DFT results

Formula, Symmetry, System, Functional, Remark, Result
β-indium monoselenide, -, "titanium incorporated on the indium sublattice, site fraction 1/16", r2SCAN+D3(BJ), -, unit-cell parameter a 4.015 Å; lattice parameter c 16.95 Å; average distance from the impurity site to the 4 nearest atoms 2.564 Å; relative change in mean atomic volume -0.798 %
Ga3AlNP3, Pmm2, "Si substituting for Ga (site 3 of 3), 1 in 12", DFT-r2SCAN, -, substitution energy E_sub 1.20 eV
W2Se3Te, Pm, -, HSE06+D3(BJ), doubtful: it includes the strain energy of another functional's geometry, formation enthalpy -0.40 eV/atom
BaSrPdAg, C2, -, DFT-HSE06, -, calculated band-gap energy 0.00 eV
Cs2PbSn2Te4, C2/m, -, DFT-r2SCAN, -, formation enthalpy -0.72 eV/atom
Cu1 O2 Zn1, "P4/mmm, No. 123", -, PBEsol+DMFT, -, highest long-lived on-site d-electron moment in the paramagnetic (PM) phase 0.923 Bohr magnetons; maximum equal-time d-shell moment 0.963 Bohr magnetons
YRh2Ga2, Cmme, -, r2SCAN+SOC, -, D(E) averaged from about 0.4 eV below to about 0.4 eV above EF 0.477 states/eV per atom
Mg3SSe2, Immm, "(100) surface, 7.6 Å film", DFT-PBEsol, -, calculated smallest direct gap 1.442 eV
HgZn5S4Se2, P1, "Mg substituting for Zn (site 1 of 5), 1 in 10", DFT-HSE06, doubtful: it includes the strain energy of another functional's geometry, substitution energy E_sub -1.18 eV
Ca6 S5, "C2/m, No. 12", "antimony incorporated on the sulfur sublattice (site 3 of 3), site fraction 1/15", MGGAC, -, net spin magnetic moment per cell 0.996 Bohr magnetons; highest spin moment of any atom 0.020 Bohr magnetons
Al1 Pd5 Zn4, "P4/mmm, No. 123", -, DFT-HSE06, doubtful: it includes the strain energy of another functional's geometry, formation enthalpy -0.79 eV/atom
Ni2Si (dinickel silicide), "Pmmn, No. 59", "neutral nickel vacancy (12-fold site), 36-atom supercell", SOGGA11, -, D(E) averaged from about 0.4 eV below to about 0.4 eV above EF 0.478 states/eV per atom
Cu9 Li2 Ni1, "P-3m1, No. 164", -, DFT-r2SCAN, -, formation enthalpy 0.00 eV/atom
IrO2, Pa-3, "As substituting for O, 1 in 16", DFT-HSE06, -, substitution energy E_sub 2.83 eV
AlAs (aluminum arsenide), -, "niobium incorporated on the aluminum sublattice, site fraction 1/27", SOGGA11, -, net spin magnetic moment per cell 1.991 Bohr magnetons; highest spin moment of any atom 0.939 Bohr magnetons
Nb2 Ta6 Ti1, "P-3m1, No. 164", -, DFT-r2SCAN, -, D(E) averaged from about 0.4 eV below to about 0.4 eV above EF 1.327 states/eV per atom